We ran r²SCAN+U on Cr1 Ge1 Mo1 O6 in P4₂nm and found that its Cr 3d electron count per atom (filled states) is 4.0, its Cr 3d-band center vs. VBM (occupied states) is -2.34 eV, its Ge 4s electron count per atom (filled states) is 0.6, its Ge 4s-band center vs. VBM (occupied states) is -8.44 eV, its Ge 4p electron count per atom (filled states) is 0.9 and its Ge 4p-band center vs. VBM (occupied states) is -5.78 eV.
We ran r²SCAN+rVV10 on As2 Cu1 K3 Rb2 in P6₃/mmc and found that its formation energy relative to the convex hull is 34 meV/atom, its E_coh is 2.26 eV atom⁻¹ and its ρ is 3.02 g/cc.
We ran r2SCAN on NiAs-type TiSb in P63/mmc and found that its average QTAIM atomic volume of Ti is 12.0 Å3 and its average QTAIM atomic volume of Sb is 32.1 Å3.
We ran r2SCAN on Bi1 C2 Ga1 Ti4 in P6̄m2 and found that its EFG V_zz (Bi) is -58.1 ×10²¹ V/m², its η of the EFG at Bi is 0.00, its Bi quadrupolar coupling constant C_Q (absolute value) is 593 MHz and its highest zero-field quadrupole resonance frequency of the Bi nuclei is 98.8 MHz.
We ran r2SCAN on Eu3 H12 Ir2 in P3̄m1 and found that its valence-band separation E_v1 − E_v2 within the VBM spin channel is 0.01 eV.
When Ir1 Ni1 Ti1 in P6₃/mmc is calculated with r2SCAN, the (ρλ)_max (worst transport axis) is 12.9 ×10⁻¹⁶ Ω m².
When YIrSi2 in Immm is calculated with r2SCAN, the real part of the relative permittivity at 633 nm is 5.6 and the imaginary part of the dielectric function at 633 nm is 14.
When MnCo3Zn2 in Cmmm is calculated with r2SCAN, the formation enthalpy is 0.03 eV atom⁻¹.